Calculated properties

We ran r2SCAN ΔSCF on r2SCAN+rVV10 geometries on a Ru atom (bonded to 10 C) of intact adsorbed RuCp2 on pristine RuAl (110) facet (1.00 nm⁻² coverage) (remark: its lab check passed, but had no case like this; at best metastable, as a reacted form is lower; a charge-transfer final state, so the main line may lie higher; less sure for a transition metal in a compound) and found that its XPS chemical shift of Ru 3d5/2 from the substrate component is 1.81 eV and its Ru 3d5/2 final-state shift vs. the substrate line is 1.03 eV.